formula  space group  system  functional  remark  result
Mo4CuPt2Ni  Amm2  -  DFT-LDA  -  N(E) within ~0.2 eV of EF 1.006 states/eV per atom
CuCo₃Nb₂  R3̄m  -2% biaxial strain parallel to (101̄0)  WC  -  N(E) within ~0.2 eV of EF 1.288 states/eV per atom
rock-salt TbTe  -  -2% biaxial strain parallel to (110)  LDA (VWN)  -  N(E) within ~0.2 eV of EF 7.382 states/eV per atom; Fermi velocity averaged over the Fermi surface 0.463 10⁵ m/s; electron spin polarization in an energy window around EF -94.59 %; maximum site-projected spin moment 5.609 μ_B
Cu₇Pd₃  C2/m  +1.2% [001] uniaxial strain  r²SCAN  -  N(E) within ~0.2 eV of EF 0.303 states/eV per atom; E_strain 0.955 meV per atom; longitudinal stress in uniaxial tension (+) or compression (−) 1.887 GPa
V₄W₂NbTa₂  C2/m  -  BLYP  -  N(E) within ~0.2 eV of EF 1.300 states/eV per atom
Pt₂Co₃Si₅  C2/m  -  v2-sregTM  -  N(E) within ~0.2 eV of EF 0.423 states/eV per atom
AlGaRh₂V₂  P6̄m2  -  optPBE-vdW  -  N(E) within ~0.2 eV of EF 0.621 states/eV per atom
Ir₃Re  P6₃/mmc  -  MS1  doubtful  N(E) within ~0.2 eV of EF 0.728 states/eV per atom
SnHf₂S₅Te  P3m1  +1.5% biaxial strain parallel to (0001)  HSE12s  doubtful: the average over energy may be far from the value at the Fermi level itself, and can even change the other way  N(E) within ~0.2 eV of EF 0.058 states/eV per atom
Ru6Al  R-3  -  GGA-PBEsol  -  N(E) within ~0.2 eV of EF 1.194 states/eV per atom
FeTi2Ga2  P4/mbm  -3% biaxial strain in the (001) plane  r²SCAN  -  N(E) within ~0.2 eV of EF 0.567 states/eV per atom; electron spin polarization in an energy window around EF 5.43 %; maximum site-projected spin moment 2.527 μ_B
Ni₂W  I4/mmm  -  HSE  -  N(E) within ~0.2 eV of EF 0.204 states/eV per atom; Fermi velocity averaged over the Fermi surface 3.454 10⁵ m/s
Hf4Ru3Co  Pmmm  -0.5% biaxial strain in the (001) plane  MS0  -  N(E) within ~0.2 eV of EF 0.371 states/eV per atom; electron spin polarization in an energy window around EF 41.78 %; maximum site-projected spin moment 1.481 μ_B
LiNi₈  I4/mmm  -  GGA-PBEsol  -  N(E) within ~0.2 eV of EF 1.538 states/eV per atom; electron spin polarization in an energy window around EF -74.68 %; shear modulus (VRH average) 92.60 GPa; Hill-averaged Young's modulus 238.7 GPa; second-order elastic constant C11 339.8 GPa; second-order elastic constant C12 71.61 GPa
Fe₆PtCo  P6̄m2  -  rev-vdW-DF2  not the ground state  N(E) within ~0.2 eV of EF 1.205 states/eV per atom; electron spin polarization in an energy window around EF -72.08 %; maximum site-projected spin moment 2.647 μ_B
ZrHf3Si3Ge  Pm  -  revTPSS  -  N(E) within ~0.2 eV of EF 0.278 states/eV per atom
Ti5Se4  I4/m  -  GAM  -  N(E) within ~0.2 eV of EF 0.719 states/eV per atom
rock-salt ScSe  Fm3̄m  -  GGA-PBEsol  -  N(E) within ~0.2 eV of EF 0.591 states/eV per atom; Fermi velocity averaged over the Fermi surface 6.713 10⁵ m/s
Pt₃Ti  Pmmn  using the TiAu₃ cell parameters  MS0  doubtful: the average over energy may be far from the value at the Fermi level itself, and can even change the other way  N(E) within ~0.2 eV of EF 0.570 states/eV per atom
Ga₄MoVZr  I4̄m2  -  r2SCAN+SOC  -  N(E) within ~0.2 eV of EF 0.521 states/eV per atom
Al₂Cu₃AgIr₂  R3m  -2% biaxial strain parallel to (0001)  r²SCAN  -  N(E) within ~0.2 eV of EF 0.410 states/eV per atom; E_strain 13.85 meV per atom; avg. in-plane stress (+ = tension) -8.236 GPa
Zn₃PdBa  Pm3̄m  under an applied pressure of 4 GPa  GGA-PBEsol  -  N(E) within ~0.2 eV of EF 0.527 states/eV per atom
Co₂YCaSi  Imm2  -  HSE  -  N(E) within ~0.2 eV of EF 0.371 states/eV per atom; shear modulus (VRH average) 32.30 GPa; Hill-averaged Young's modulus 85.41 GPa; Poisson's ratio (Hill) 0.322; polycrystalline longitudinal elastic wave velocity vl 4.928 km s⁻¹; transverse sound velocity vt of the polycrystalline aggregate 2.524 km s⁻¹
Sn₂NbTiAs₂  P4mm  -  HSE  -  N(E) within ~0.2 eV of EF 0.202 states/eV per atom
TiPSe  Immm  -  MS0  -  N(E) within ~0.2 eV of EF 0.133 states/eV per atom
InAuPd  I4mm  uniaxial ε_[001] = -2.25%, ε⊥ = 0  DFT-LDA  -  N(E) within ~0.2 eV of EF 0.351 states/eV per atom; Fermi velocity averaged over the Fermi surface 10.59 10⁵ m/s
PtPd2Au  P4/mmm  +3% biaxial strain in the (001) plane, other dimensions held  HSE12s+SOC  -  N(E) within ~0.2 eV of EF 0.894 states/eV per atom; Fermi velocity averaged over the Fermi surface 3.560 10⁵ m/s; E_strain 30.38 meV per atom; avg. in-plane stress (+ = tension) 9.505 GPa
Rh  R3̄m  under an applied pressure of 3 GPa  WC  -  N(E) within ~0.2 eV of EF 1.518 states/eV per atom; Fermi velocity averaged over the Fermi surface 4.030 10⁵ m/s
Ni₄Ta₃  I4/mmm  -1.6% biaxial strain parallel to (110)  r²SCAN  -  N(E) within ~0.2 eV of EF 0.462 states/eV per atom; E_strain 10.12 meV per atom; avg. in-plane stress (+ = tension) -7.716 GPa
Nb₂Ta₂C₅  Cm  -1.2% biaxial strain parallel to (001)  TM  -  N(E) within ~0.2 eV of EF 0.380 states/eV per atom
Pt₂Co₃Nb₃  Pmm2  using the Mo₃Co₃Pt₂ cell parameters  DFT-LDA  -  N(E) within ~0.2 eV of EF 1.034 states/eV per atom; electron spin polarization in an energy window around EF -28.59 %; maximum site-projected spin moment 1.163 μ_B
La2Ni3MnPb4  P-4m2  -  AM05  not the ground state  N(E) within ~0.2 eV of EF 0.720 states/eV per atom; maximum site-projected spin moment 3.662 μ_B